Calculated properties

Task: estimate the MACE-MPA-0 (machine-learned potential) result for CsRbPb2Cl3IBr2 (space group Pmm2).
Answer: volume 42.1 Å^3/atom

Q: What does PET-OMat-S (machine-learned potential) give for In2GaAs3 (space group P1)?
A: The volume is 27.6 Å^3/atom.

Q: What does DFT-LDA give for InGaSb2 (space group P3m1)?
A: The volume is 31.0 Å^3/atom.

Q: What does PET-OMat-S (machine-learned potential) give for orthorhombic GeSi3 (space group Pmn2_1, No. 31)?
A: The volume is 21.1 Å^3/atom.

Task: estimate the DFT-LDA result for triclinic Ge3N16Si9 (space group P1, No. 1).
Answer: volume 10.8 Å^3/atom

Task: estimate the PBE+D3(BJ) result for trigonal AlAs6Ga3In2 (space group P31m, No. 157).
Answer: volume 24.7 Å^3/atom

Task: estimate the DFT (PBEsol) result for orthorhombic Si4TaTi (space group F222, No. 22).
Answer: volume 14.1 Å^3/atom

Q: What does DFT (PBEsol) give for tetragonal O4TiZr (space group I4_1/a, No. 88)?
A: The volume is 10.6 Å^3/atom.

Q: What does RPBE give for cubic MoRu3 (space group Fm-3m, No. 225)?
A: The volume is 14.9 Å^3/atom.

Q: What does DFT (PBE) give for GaAl3PAs3 (space group R3m)?
A: The volume is 22.9 Å^3/atom.

Q: What does PET-OMat-S (machine-learned potential) give for monoclinic Hf2NiSi4Ti (space group Pm, No. 6)?
A: The volume is 15.7 Å^3/atom.

Task: estimate the PET-MAD-S 1.6 (machine-learned potential) result for CdMg3SeS3 (space group Pmm2).
Answer: volume 24.1 Å^3/atom